First-principles data

formula & space group & case & method & remark & result \\
\hline
TiN & Fm-3m & Bi migration by the vacancy mechanism, on N's site, paired with a vacancy of N & r2SCAN meta-GGA & - & net Bader charge of the Bi atom in the transition state -0.84 e; magnetic moment of Bi at the transition state 0 Bohr magnetons; relaxation volume at the saddle point 31.0 Å3; minimum Bi-Ti distance at the transition state 2.41 Å; minimum Bi-N distance at the transition state 2.65 Å \\
Ir(111) (clean) & - & band of the Hf-N stretch of N bonded to two C and Hf (mixed with the rock of CH3 bonded to N; one mode per cell) at the reacting site after the step Hf(NMe2)4 → Hf(NMe2)3* + NMe2*, cell area 1.0 nm² & r2SCAN+rVV10 & the product may have lower forms & mean bond length ⟨r⟩ of the stretching bonds 2.050 Å; longitudinal Cartesian force constant between the bonded atoms 15.8 eV/Å²; participation of the named motion in the band 39 % \\